DFT results

Task: estimate the DFT (r2SCAN) result for a-HfO2 covered by AgRu (remark: a learned potential made the glass).
Answer: work function of the metal surface exposed by separating the interface 4.08 eV and rigid work of separation 0.599 J/m²

Task: estimate the DFT (r2SCAN) result for a-HfSiO4 covered by BaLa (remark: a learned potential made the glass).
Answer: work function of the metal surface exposed by separating the interface 2.32 eV

Q: What does DFT (r2SCAN) give for Ti3W on amorphous Al2O3 (remark: a learned potential made the glass)?
A: The work function of the metal surface exposed by separating the interface is 3.53 eV and the rigid work of separation is 3.78 J/m².

Q: What does DFT (r2SCAN) give for Al3Hf on amorphous ZrO2 (remark: a learned potential made the glass)?
A: The work function of the metal surface exposed by separating the interface is 4.03 eV and the rigid work of separation is 2.22 J/m².

Q: What does DFT (r2SCAN) give for a-HfSiO4 covered by HfIr (remark: a learned potential made the glass)?
A: The work function of the metal surface exposed by separating the interface is 3.51 eV and the rigid work of separation is 2.66 J/m².

Q: What does DFT (r2SCAN) give for a-Al2O3 covered by Os3Hf (remark: a learned potential made the glass)?
A: The work function of the metal surface exposed by separating the interface is 3.82 eV and the rigid work of separation is 2.62 J/m².

Task: estimate the DFT (r2SCAN) result for a-HfO2 covered by PtSi3 (remark: a learned potential made the glass).
Answer: work function of the metal surface exposed by separating the interface 4.76 eV and rigid work of separation 2.30 J/m²

Q: What does DFT (r2SCAN) give for a-Al2O3 covered by InIr (remark: a learned potential made the glass)?
A: The work function of the metal surface exposed by separating the interface is 4.16 eV and the rigid work of separation is 0.750 J/m².

Q: What does DFT (r2SCAN) give for a-HfO2 covered by CaLa (remark: a learned potential made the glass)?
A: The work function of the metal surface exposed by separating the interface is 2.80 eV.

Task: estimate the DFT (r2SCAN) result for a-Al2O3 covered by IrTc (remark: a learned potential made the glass).
Answer: work function of the metal surface exposed by separating the interface 4.61 eV and rigid work of separation 1.95 J/m²

Q: What does DFT (r2SCAN) give for a-ZrO2 covered by Ti (remark: a learned potential made the glass)?
A: The work function of the metal surface exposed by separating the interface is 3.74 eV and the rigid work of separation is 4.97 J/m².

Q: What does DFT (r2SCAN) give for a-HfO2 covered by LaRe (remark: a learned potential made the glass)?
A: The work function of the metal surface exposed by separating the interface is 2.61 eV and the rigid work of separation is 2.88 J/m².

Q: What does DFT (r2SCAN) give for a-ZrO2 covered by AlMg (remark: a learned potential made the glass)?
A: The work function of the metal surface exposed by separating the interface is 3.71 eV and the rigid work of separation is 2.05 J/m².

Task: estimate the DFT (r2SCAN) result for a-HfO2 covered by PtSr (remark: a learned potential made the glass).
Answer: work function of the metal surface exposed by separating the interface 2.49 eV and rigid work of separation 2.34 J/m²

Q: What does DFT (r2SCAN) give for a-HfSiO4 covered by La (remark: a learned potential made the glass)?
A: The work function of the metal surface exposed by separating the interface is 2.68 eV.

Task: estimate the DFT (r2SCAN) result for a-HfSiO4 covered by SrTi (remark: a learned potential made the glass).
Answer: work function of the metal surface exposed by separating the interface 2.53 eV and rigid work of separation 2.54 J/m²

Q: What does DFT (r2SCAN) give for a-HfO2 covered by La3Pt (remark: a learned potential made the glass)?
A: The work function of the metal surface exposed by separating the interface is 2.66 eV.

Task: estimate the DFT (r2SCAN) result for a-HfO2 covered by Ir3Ta (remark: a learned potential made the glass).
Answer: work function of the metal surface exposed by separating the interface 4.59 eV and rigid work of separation 2.48 J/m²

Q: What does DFT (r2SCAN) give for Au3Hf on amorphous Al2O3 (remark: a learned potential made the glass)?
A: The work function of the metal surface exposed by separating the interface is 4.25 eV and the rigid work of separation is 1.43 J/m².

Task: estimate the DFT (r2SCAN) result for a-Al2O3 covered by AuSi (remark: a learned potential made the glass).
Answer: work function of the metal surface exposed by separating the interface 4.82 eV and rigid work of separation 1.36 J/m²

Task: estimate the DFT (r2SCAN) result for a-HfO2 covered by Rh3Al (remark: a learned potential made the glass).
Answer: work function of the metal surface exposed by separating the interface 4.52 eV and rigid work of separation 2.17 J/m²

Task: estimate the DFT (r2SCAN) result for a-HfO2 covered by Ba3Au (remark: a learned potential made the glass).
Answer: work function of the metal surface exposed by separating the interface 2.31 eV

Task: estimate the DFT (r2SCAN) result for a-HfO2 covered by TaSi3 (remark: a learned potential made the glass).
Answer: work function of the metal surface exposed by separating the interface 4.57 eV and rigid work of separation 1.81 J/m²

Q: What does DFT (r2SCAN) give for NbSr on amorphous Al2O3 (remark: a learned potential made the glass)?
A: The work function of the metal surface exposed by separating the interface is 2.57 eV and the rigid work of separation is 2.42 J/m².